First-principles data

Ge (Fd-3m) with V on 0.781% of the Ge sites (3.4×10²⁰ cm⁻³), periodic array of neutral dopants, at the undoped r2SCAN lattice, no spin-orbit coupling, conduction band edge taken at L / TASK on r2SCAN geometries (remark: not checked against measurements) / E_c(Γ) − E_CBM in the undoped host -0.077 eV / change in Γ-valley energy upon doping, measured from the conduction band edge 0.007 eV / position of the conduction band's Δ minimum (k = 0.81 ΓX) with respect to E_c before doping 0.439 eV / change from undoped to doped in the band-edge-referenced energy of the conduction valley 0.81 of the way from the zone centre to X -0.001 eV